DFT results

## Ga₄AlInN₂As₄ in P1, no. 1
PBEsol results
cell volume per atom: 18.9 Å³ per atom

## Ta₃In in P4/mmm, no. 123
PET-MAD-S 1.6 (machine-learned potential) results
G_Hill: 61.21 GPa
E_VRH: 160.8 GPa
c11: 188.1 GPa
c12: 112.5 GPa
c13: 119.6 GPa
c33: 214.0 GPa

## Au₂AsPSe₈ in P1, no. 1
HSE06+D3(BJ) results
theoretical energy gap: 1.51 eV

## Hf3TiS8 in R-3m
PBEsol results
remark: doubtful: the cell and its end members may not have kept one structure
mixing enthalpy with respect to Fd3̄m TiS₂ and Fd3̄m HfS₂: 9.362 meV atom⁻¹